DFT results

At the r2SCAN level, C substituting for N (next to 6 Y) in AlN4Y3 [R-3m, no. 166] (1 in every 16 substituted) (remark: doubtful) shows a M_tot per cell of 0.948 μB and a highest spin magnetic moment among all atomic sites of 0.449 μB. At the PBEsol level, a neutral In vacancy in ScInAl2O6 [R3] (40-atom cell) shows a M_tot per cell of 3 μB and a highest spin magnetic moment among all atomic sites of 0.441 μB. According to PBE+D3, a neutral Bi vacancy in a sheet of BiInBr6 (under +2.4% of biaxial strain in its plane, 32-atom cell) has a M_tot per cell of 3 μB and a highest spin magnetic moment among all atomic sites of 0.504 μB. At the r2SCAN level, B substituting for C in CoCO3 [R-3c] (25% B) (remark: not the ground state) shows a M_tot per cell of 13 μB and a highest spin magnetic moment among all atomic sites of 2.906 μB. At the PBEsol level, V substituting for Ti (site 1 of 2) in HfTi3O8 [C222] (1 in 9) shows a M_tot per cell of 1 μB and a highest spin magnetic moment among all atomic sites of 0.710 μB. According to PBE, Sb substituting for Se (site 2 of 2) in a sheet of Al6SSe3Te2 (1 in every 9 substituted) has a M_tot per cell of 1 μB and a highest spin magnetic moment among all atomic sites of 0.208 μB. At the PBEsol level, Ti substituting for Sb (site 2 of 3) in a sheet of BiSb3Se2Te4 (1 in 6) (remark: doubtful: the moment doesn't fit the electron count, so bands are partly filled on this k-mesh) shows a M_tot per cell of 0.778 μB and a highest spin magnetic moment among all atomic sites of 0.590 μB. At the r2SCAN level, Ti substituting for In (site 2 of 3) in AlAs2In [P1, no. 1] (1 in every 6 substituted) shows a M_tot per cell of 1 μB and a highest spin magnetic moment among all atomic sites of 0.833 μB. According to PBEsol, a neutral In-on-P antisite in Al3InP4 [P-43m] (32-atom cell) (remark: doubtful: the moment doesn't fit the electron count, so bands are partly filled on this k-mesh) has a M_tot per cell of 1.26 μB and a highest spin magnetic moment among all atomic sites of 0.116 μB. At the HSE06 level, a neutral vacancy on the Si sublattice (next to 4 Si) in GeSi3 [P-4m2, no. 115] (supercell of 64 atoms) (remark: doubtful) shows a M_tot per cell of 2 μB. According to PBEsol, a neutral vacancy on the Si sublattice (site 2 of 5) in GeN8Si5 [Pm, no. 6] (supercell of 28 atoms) (remark: doubtful: the cell isn't fully relaxed) has a M_tot per cell of 3.834 μB and a highest spin magnetic moment among all atomic sites of 0.680 μB. According to PBE+D3(BJ), Zn substituting for Ga in beta-GaSe [P63/mmc] (under -0.8% of biaxial strain in the (0001) plane, 1 in 16) (remark: doubtful: the moment doesn't fit the electron count, so bands are partly filled on this k-mesh) has a M_tot per cell of 0.555 μB and a highest spin magnetic moment among all atomic sites of 0.024 μB. At the PBEsol+D3(BJ) level, a neutral vacancy on the Al sublattice (site 1 of 2) in Al2As5Ga2In [Cm, no. 8] (supercell of 30 atoms) (remark: doubtful: the moment doesn't fit the electron count, so bands are partly filled on this k-mesh) shows a M_tot per cell of 0.608 μB and a highest spin magnetic moment among all atomic sites of 0.155 μB. At the PBEsol level, C substituting for N (site 2 of 2) in beta-N4Si3 [P63/m, no. 176] (1 in every 16 substituted) shows a M_tot per cell of 0.999 μB and a highest spin magnetic moment among all atomic sites of 0.343 μB. At the PBE level, Ga substituting for Ni in NiO4W [P2/c, no. 13] (1 in every 4 substituted) shows a M_tot per cell of 5 μB and a highest spin magnetic moment among all atomic sites of 1.415 μB. According to PBE, N substituting for O (site 4 of 4) in O6PbSrTi2 [Pmm2, no. 25] (16.7% N doping) has a M_tot per cell of 1 μB and a highest spin magnetic moment among all atomic sites of 0.553 μB. At the r2SCAN+D3(BJ) level, a neutral Mo vacancy (next to 3 Se and 3 Te) in Mo2Se3Te [P3m1] (24-atom cell) (remark: doubtful: the moment doesn't fit the electron count, so bands are partly filled on this k-mesh) shows a M_tot per cell of 0.750 μB and a highest spin magnetic moment among all atomic sites of 0.083 μB. At the r2SCAN level, a neutral vacancy on the As sublattice in chalcopyrite As2GeZn (supercell of 32 atoms) (remark: doubtful: the moment doesn't fit the electron count, so bands are partly filled on this k-mesh) shows a M_tot per cell of 0.851 μB and a highest spin magnetic moment among all atomic sites of 0.092 μB. At the PBE level, Te substituting for I (4-fold site) in BaI2Na4S2 [P4/mmm, no. 123] (25% Te doping) shows a M_tot per cell of 0.991 μB and a highest spin magnetic moment among all atomic sites of 0.264 μB. According to PBE, neutral F in an interstitial position in orthorhombic La2O7Ti2 [Cmc21, no. 36] (supercell of 44 atoms) has a M_tot per cell of 1 μB and a highest spin magnetic moment among all atomic sites of 0.438 μB. According to PBEsol, Mn substituting for Li in LiNaNb2O6 [R3, no. 146] (1 in every 4 substituted) (remark: doubtful: the moment doesn't fit the electron count, so bands are partly filled on this k-mesh) has a M_tot per cell of 5.253 μB and a highest spin magnetic moment among all atomic sites of 4.374 μB. According to r2SCAN, a neutral Li interstitial in HfVO4 [P21] (24-atom cell) has a M_tot per cell of 5 μB and a highest spin magnetic moment among all atomic sites of 1.148 μB. According to PBEsol, Zr substituting for Al (next to 2 Br, 1 Cl and 1 P) in Al2BrCl2P [P2/m, no. 10] (1 in every 8 substituted) has a M_tot per cell of 0.999 μB and a highest spin magnetic moment among all atomic sites of 0.558 μB. According to PBE+D3(BJ), B substituting for Si in GeN4Si2 [I-42d, no. 122] (1 in every 8 substituted) has a M_tot per cell of 0.993 μB and a highest spin magnetic moment among all atomic sites of 0.091 μB. According to PBE+D3(BJ), Zn substituting for Ga (site 3 of 4) in Ga4SSe3 [P3m1, no. 156] (1 in every 16 substituted) (remark: doubtful: the moment doesn't fit the electron count, so bands are partly filled on this k-mesh) has a M_tot per cell of 0.555 μB and a highest spin magnetic moment among all atomic sites of 0.024 μB. At the PBE+D3(BJ) level, Ti substituting for Bi in BiSbSe2Te [R3m, no. 160] (1 in every 7 substituted) shows a M_tot per cell of 0.901 μB and a highest spin magnetic moment among all atomic sites of 0.605 μB. According to PBEsol, Ag substituting for Si (site 1 of 2) in GeO8Si3 [Immm, no. 71] (1 in every 9 substituted) (remark: doubtful) has a M_tot per cell of 0.333 μB and a highest spin magnetic moment among all atomic sites of 0.126 μB. At the PBEsol level, Bi substituting for Si in SnSiO4 [I-4] (1 in 5) shows a M_tot per cell of 1 μB and a highest spin magnetic moment among all atomic sites of 0.163 μB. At the HSEsol level, Sb substituting for Si in stishovite (O2Si) (1 in every 8 substituted) (remark: doubtful) shows a M_tot per cell of 0.000 μB and a highest spin magnetic moment among all atomic sites of 0.000 μB. At the PBEsol level, N substituting for O (next to 1 Hf and 2 Ti) in HfGeZrTiO8 [Pm] (12.5% N) shows a M_tot per cell of 1 μB. At the BLYP level, a neutral vacancy on the Al sublattice in Al3Ga2InP6 [P31m, no. 157] (supercell of 36 atoms) shows a M_tot per cell of 1.074 μB and a highest spin magnetic moment among all atomic sites of 0.290 μB. According to LDA, a neutral native B interstitial in As3BGa2 [P3m1, no. 156] (supercell of 24 atoms) (remark: doubtful) has a M_tot per cell of 0.137 μB and a highest spin magnetic moment among all atomic sites of 0.041 μB.